Calculated properties

solid LiF (space group Fm-3m), etch reaction LiF(s) + N2H4(g) → LiF(N2H4)(g) by rev-vdW-DF2//r2SCAN+rVV10 (remark: only r2SCAN+rVV10 has a lab check's verdict) → overall reaction energy, normalised to the number of atoms removed 1.74 eV
solid MnCl2 (space group R-3m), etch reaction MnCl2(s) + 2 N2H4(g) → MnCl2(N2H4)2(g) by RPBE//r2SCAN+rVV10 (remark: only r2SCAN+rVV10 has a lab check's verdict) → overall reaction energy, normalised to the number of atoms removed -0.62 eV
solid CuCl (space group F-43m), etch reaction CuCl(s) + DME(g) → CuCl(DME)(g) (DME = 1,2-dimethoxyethane) by HSE06-D3(BJ)//r2SCAN+rVV10 (remark: only r2SCAN+rVV10 has a lab check's verdict) → overall reaction energy, normalised to the number of atoms removed 1.16 eV
solid LaCl3 (space group P63/m), etch reaction LaCl3(s) + CH3SH(g) → LaCl2(SCH3)(g) + HCl(g) by RPBE//r2SCAN+rVV10 (remark: only r2SCAN+rVV10 has a lab check's verdict) → overall reaction energy, normalised to the number of atoms removed 2.39 eV
ScF3(100), fivefold site, reaction Sc* + 3 F* + 2 SiI4(g) → Sc vacancy + ScFI2(g) + 2 SiFI3(g) at a top Sc atom (originally bonded to 5 F), 1.62 nm² surface cell by r2SCAN+rVV10 (remark: this method missed its lab check on which materials etch; includes a rearrangement of the surface; the vacancy's form may be peculiar to r2SCAN+rVV10) → overall reaction energy, normalised to the number of atoms removed 4.64 eV
fluorinated rutile SnO2(110) (9.3 F/nm²), reaction Sn* + 4 F* + 2 NH3(g) → Sn vacancy + SnF2(NH2)2(g) + 2 HF(g) at a top Sn atom (originally bonded to 5 O and 1 F), 1.29 nm² surface cell by rev-vdW-DF2//r2SCAN+rVV10 (remark: r2SCAN+rVV10 missed its lab check on which materials etch; sensitive to the slab's thickness) → overall reaction energy, normalised to the number of atoms removed 5.38 eV
W (bulk) (space group Im-3m), etch reaction W(s) + 6 CO(g) → W(CO)6(g) by rev-vdW-DF2//r2SCAN+rVV10 (remark: not checked against measurements) → overall reaction energy, normalised to the number of atoms removed -4.96 eV
fluorinated m-HfO2(-111) with 18.3 F/nm², reaction Hf* + 4 F* + TMEDA(g) → Hf vacancy + HfF4(TMEDA)(g) (TMEDA = tetramethylethylenediamine) at a top Hf atom (originally bonded to 6 F; already out on the surface, 6.3 Å from its lattice site), on a reconstructed surface, cell area 1.31 nm² by RPBE//r2SCAN+rVV10 (remark: not checked against measurements; the surface has many rebuilt forms, and lower ones may exist; the surface is metastable, as it has a lower form) → overall reaction energy, normalised to the number of atoms removed -0.09 eV